Crystal	Symmetry	Theory	Formation energy [eV/atom]
monoclinic KSr7Mg16O24	Cm, monoclinic	PBE0	-2.6
monoclinic ordered Cd0.5Zn0.5Te0.75Se0.1875S0.0625	C2, monoclinic	HSEsol	-0.6
tetragonal SrAg2SiSe4	I-42m, tetragonal	r2SCAN+rVV10	-0.9
tetragonal SrAg2Au	I4/mmm, tetragonal	DFT (PBEsol)	-0.2